Calculated properties

r2SCAN+rVV10 run on Ti_1 on clean ZrN(100) (remark: the program warned about an electronic state) finished: nearest-neighbour distance to N at the saddle point for the most facile hop = 2.03 Å, vertical distance above the clean surface's outermost atom at the saddle of the minimum-barrier hop = 1.69 Å, Bader charge in the transition state (TS) of the easiest hop = 0.52 e, Hirshfeld spin moment (absolute value) of the diffusing adatom at the top of the lowest hopping barrier = 0.81 μ_B